DFT results

ScInGa2Al2N6 (Cm) (+1% biaxial strain in the (100) plane, other dimensions held) was studied in r2SCAN meta-GGA, where its computed lowest direct bandgap equals 2.444 eV.